{"formula": "1T-platinum diselenide", "case": "2D sheet, 3 layers", "xc": "r2SCAN+D3(BJ)", "ionization energy [eV]": 5.11}
{"formula": "SnSSe", "sg": "P21/m", "case": "sheet, 1 layer", "xc": "PBE+D3", "energy of formation [eV/atom]": -0.29}
{"formula": "TiSnO4", "sg": "Cmmm", "case": "V substituting for Ti, 1 in 4", "xc": "DFT-r2SCAN", "remark": "doubtful: it includes the strain energy of another functional's geometry", "substitution energy [eV]": 2.29}
{"formula": "pyrochlore lanthanum hafnium oxide", "case": "N(O) defect (next to 4 La), 1 in 28", "xc": "DFT-PBE", "net spin moment of the cell [μB]": 1, "largest spin moment on one atom [μB]": 0.577}
{"formula": "yttrium tantalate", "sg": "P21", "xc": "DFT-PBEsol", "bulk modulus [GPa]": 168}
{"formula": "GeSi2N4", "sg": "R3m", "xc": "DFT-PBE", "remark": "doubtful: it includes the strain energy of another functional's geometry", "energy of formation [eV/atom]": -0.56}
{"formula": "WZr2MoSe8", "sg": "Pmm2", "xc": "DFT-PBE", "density of states within about 0.4 eV of the Fermi level [states/eV per atom]": 0.562}
{"formula": "AsSbSTe2", "case": "neutral V(S) defect in a sheet, under +1.5% of biaxial strain in its plane, 35-atom cell", "xc": "PBE+D3(BJ)", "remark": "doubtful", "ionization energy [eV]": 5.30}
{"formula": "HfZrCN", "sg": "R3m", "xc": "vdW-DF-cx", "density of states within about 0.4 eV of the Fermi level [states/eV per atom]": 0.244}
{"formula": "NiAuCu2In2", "sg": "P3m1", "case": "(11-20) surface, 6.6 Å film", "xc": "DFT-r2SCAN", "density of states within about 0.2 eV of the Fermi level [states/eV per atom]": 0.385}
{"formula": "Hf4Ti2SiGeO16", "sg": "P-4m2", "xc": "PBE0", "calculated widest gap near the Fermi level [eV]": 6.404, "calculated gap between filled and empty levels [eV]": 6.404}
{"formula": "Ga4PN3", "sg": "P-43m", "xc": "DFT-PBE", "volume [Å³/atom]": 13.8}
{"formula": "ordered HgSe0.8Te0.2", "sg": "I-4m2", "xc": "DFT-PBEsol", "energy of formation [eV/atom]": -0.18}
{"formula": "cadmium(II) oxide(110) surface", "sg": "F-43m", "case": "5.4 Å film", "xc": "DFT-PBEsol", "electron affinity [eV]": 4.82}
{"formula": "Lu2Si3N4O3(100) surface", "sg": "P-421m", "case": "11.4 Å film", "xc": "HSE06@PBE", "ionization energy [eV]": 5.59}
{"formula": "SnZnTe2", "sg": "R3m", "case": "Cu(Zn) defect, 1 in 7", "xc": "PBE+D3(BJ)", "substitution energy [eV]": 0.79}
{"formula": "SnSi5C6", "sg": "P3m1", "case": "neutral V(Si) defect (site 1 of 5), 48-atom cell", "xc": "DFT (LDA)", "net spin moment of the cell [μB]": 0.000, "largest spin moment on one atom [μB]": 0.000}
{"formula": "InVO3", "sg": "R3c", "xc": "revTPSS", "density of states within about 0.4 eV of the Fermi level [states/eV per atom]": 0.398, "spin polarisation near the Fermi level [%]": 95.86, "largest spin moment on one atom [μB]": 1.780}
{"formula": "MgCuO3", "sg": "R-3", "case": "neutral V(Mg) defect, 40-atom cell", "xc": "DFT-PBE", "net spin moment of the cell [μB]": 6, "largest spin moment on one atom [μB]": 0.483}
{"formula": "CoAlO3(0001) surface", "sg": "R-3", "case": "8.6 Å film", "xc": "DFT-PBEsol", "calculated smallest direct gap [eV]": 1.194}
{"formula": "lacunar spinel GaTa4Se8", "case": "neutral V(Se) defect (4-fold site), 26-atom cell", "xc": "DFT-PBE", "remark": "doubtful", "density of states within about 0.4 eV of the Fermi level [states/eV per atom]": 0.341}
{"formula": "ordered SnS1.5Te0.5", "sg": "P3m1", "case": "As(Te) defect, 1 in 4", "xc": "PBE+D3(BJ)", "density of states within about 0.4 eV of the Fermi level [states/eV per atom]": 0.236}
{"formula": "quartz (silicon dioxide)", "sg": "P3221", "case": "(0001) slab, 7.3 Å film", "xc": "DFT-r2SCAN", "ionization energy [eV]": 8.77, "lab value": "SiO2 (amorphous): ionisation energy 9.4 eV"}
{"formula": "Ta3NbC4", "sg": "R-3m", "case": "neutral C vacancy (next to 3 Nb and 3 Ta), 32-atom cell", "xc": "r2SCAN+rVV10", "density of states within about 0.4 eV of the Fermi level [states/eV per atom]": 0.333}